Simulation summary

EV93 gives Ti₄CdCu (Pmmn) an electronic DOS in a window of about ±0.4 eV centered on the Fermi energy of 0.811 states/eV per atom.

GGA-PBEsol predicts that a neutral vacant magnesium site in Mg₂In₅Bi (Pbam) (periodic cell with 32 atoms) has an electronic DOS in a window of about ±0.4 eV centered on the Fermi energy of 0.450 states/eV per atom.

GGA-PBEsol gives CaAg5F8 (I-4) an electronic DOS in a window of about ±0.4 eV centered on the Fermi energy of 0.474 states/eV per atom.

LDA gives a neutral vacant rhodium site in a sheet of Nb₂RhS₆ (periodic cell with 45 atoms) an electronic DOS in a window of about ±0.4 eV centered on the Fermi energy of 0.463 states/eV per atom.